{"compound": "monoclinic Cu2InSi (1 0 0) surface", "space_group": "No. 11", "system": "7.9 Å film", "method": "N12", "remark": "doubtful", "DOS within ~0.2 eV of EF [states/eV per atom]": 0.457}
{"compound": "rhombohedral PdNi2Sn4 (10-11) surface", "space_group": "No. 166", "system": "10.6 Å film", "method": "r2SCAN", "DOS within ~0.2 eV of EF [states/eV per atom]": 0.449}